Computed values

With r2SCAN meta-GGA, we obtain for Zr2TaNbO8F2 (P2) (under biaxial strain of +1.5% in the (001) plane) a computed band gap of 3.65 eV.